Computed values

r²SCAN gives TaCrTiC (P-3m1) (at a pressure of 15 GPa) a computed band gap E_g of 0.00 eV.
LDA (VWN) gives MgCu2-type SrAl2 a computed band gap E_g of 0.00 eV.
In experiments on unstrained CdIn2Se4 (β, I-4), the band gap is 1.3 eV (indirect, absorption edge). GGA-PBE gives defect chalcopyrite CdIn2Se4 (I-4) (+1.2% biaxial strain in the (100) plane) a computed band gap E_g of 0.90 eV.
PBE+D3(BJ) predicts that Ca3Ga2O5Cl2 (I4/mmm) has a computed band gap E_g of 2.58 eV.
Experimentally, GaP (F-43m) has a band gap of 2.27 eV. LDA predicts that GaP (R-3m) has a computed band gap E_g of 0.66 eV.
PBE0 predicts that anhydrous cadmium sulfate (F-43m) (at a pressure of 1.5 GPa) has a computed band gap E_g of 6.05 eV.
Experiment gives unstrained BeO (P63mc) a band gap of 10.6 eV. r²SCAN predicts that wurtzite BeO (P63mc) (-0.5% biaxial strain in the (0001) plane) has a computed band gap E_g of 8.45 eV.
GGA-PBEsol predicts that CsRbPb2Br6 (P4/mmm) has a computed band gap E_g of 1.35 eV.
GGA-PBE predicts that CdMn3Te4 (P-3m1) (+3% uniaxial strain along [11-20], other dimensions held) (remark: not the ground state) has a computed band gap E_g of 0.00 eV.
HSEsol predicts that a nanosheet of HAlO2 (uniaxial strain of +2.4% in the sheet plane, transverse to the shortest primitive vector, no Poisson relaxation) (remark: doubtful: the run may have ended in a false, metastable or unconverged electronic or spin state) has a computed band gap E_g of 5.90 eV.
HSE06 predicts that Sn2ZrSiGe4 (Pm) has a computed band gap E_g of 0.39 eV.
LDA gives Pb4SnS4Te (R3m) (uniaxial strain ε = +1.5% along [010]) a computed band gap E_g of 0.00 eV.
PW91+SOC predicts that HfVN2 (P-6m2) has a computed band gap E_g of 0.00 eV.
RPBE predicts that antiperovskite Cr3GaN has a computed band gap E_g of 0.00 eV.
HSE06@PBE predicts that PbB2SiO6 (R-3) has a computed band gap E_g of 5.90 eV.
PBEsol+D3(BJ) gives In6Ga2Se5S3 (Pm) a computed band gap E_g of 0.47 eV.
LDA gives BiIn3O6 (R3) (biaxial ε_∥ = +2%, (0001) plane) a computed band gap E_g of 1.62 eV.
HSE06@PBE predicts that diberyllium carbide (Fm-3m) (biaxial ε_∥ = +0.8%, (110) plane) has a computed band gap E_g of 1.85 eV.
LAK predicts that HfSnGeSi3N8 (Pm) has a computed band gap E_g of 2.70 eV.
r2SCAN+D3(BJ) predicts that ZnSc2O4 (Fd-3m) (biaxial ε_∥ = -1%, (001) plane) has a computed band gap E_g of 3.69 eV.
PBE0 gives dicalcium nitride hydride (P-3m1) (uniaxial strain ε = -3% along [0001]) a computed band gap E_g of 3.13 eV.
HSE06 gives K3Ta2NbSe9 (P4/mmm) a computed band gap E_g of 0.00 eV.
Experiment gives PbSe (Fm-3m) at ambient pressure a band gap of 0.28 eV (300 K). GW (G0W0 from PBE) predicts that rock-salt lead monoselenide (Fm-3m) (at a pressure of 2 GPa) has a computed band gap E_g of 0.61 eV.
PBE0@PBE gives Cs2PNO6 (Pm) (biaxial ε_∥ = +2%, (100) plane) a computed band gap E_g of 5.82 eV.
PBE+D3 predicts that cupric selenide (P4/nmm) (biaxial ε_∥ = +1.6%, (001) plane) has a computed band gap E_g of 0.00 eV.
GW (G0W0 from PBE) predicts that Al2B2N3P (Pmm2) has a computed band gap E_g of 1.99 eV.
r²SCAN predicts that HFeO2 (Cmcm) (remark: not the ground state) has a computed band gap E_g of 0.00 eV.
Experimentally, unstrained SiC (3C, F-43m) has a band gap of 2.36 eV (approximate). GW (G0W0 from PBE) predicts that 3C-carborundum (F-43m) (uniaxial strain ε = +2.4% along [001]) has a computed band gap E_g of 2.00 eV.
HSE06 predicts that a nanosheet of WMoS4 has a computed band gap E_g of 2.24 eV.
HSE06@PBE predicts that Na3AlGeSe (Ima2) has a computed band gap E_g of 0.92 eV.
LDA predicts that CoPdSi2 (P21) (uniaxial strain ε = -2.4% along [100]) has a computed band gap E_g of 0.00 eV.
r²SCAN gives NaFeO2 (R-3m) (+1.6% uniaxial strain along [0001], other dimensions held) a computed band gap E_g of 0.22 eV.